First-principles data

CePt in Pm-3m was studied in PET-OMat-S (machine-learned potential), where its elastic Debye temperature equals 114.5 K.
Cu2 Ge1 Se1 Te3 Zn1 in Cm, #8 (ordered Cm structure with 50% unlike-atom pairs) was studied in r2SCAN, where its volume equals 25.8 Å³/atom.
Ba2SeH2 in I4/mmm (+1.6% uniaxial strain along [100]) was studied in r2SCAN, where its mean electron mass equals 0.49 m_e.
Au1 La2 Li1 O2 S2 in P-4m2, #115 was studied in RS-DDH, where its theoretical band gap equals 2.58 eV.
Within PBEsol, Ba1 O6 Pb1 Ti2 in Amm2, #38 (at p = 10 GPa) (remark: without LO-TO splitting) is found to have a top optical phonon of 744 cm-1.
Within MS2, Si1 V1 in P2_13, #198 is found to have a density of states within about 0.2 eV of the Fermi level of 0.452 states/eV per atom.
Within rVV10, C26H16O2 in P2_1/c, #14 (remark: doubtful: the cell isn't fully relaxed) is found to have a hole mass (harmonic mean over directions) of 1.784 m_e.
Cd1 Cs1 O6 P3 in R3, #146 was studied in PBEsol, where its elastic constant C13 equals 21.66 GPa, its elastic constant C33 equals 135.9 GPa, its elastic constant C44 equals 21.44 GPa, its Poisson's ratio (Hill average) equals 0.286, its longitudinal speed of sound in a polycrystal equals 4.192 km/s and its transverse speed of sound in a polycrystal equals 2.295 km/s.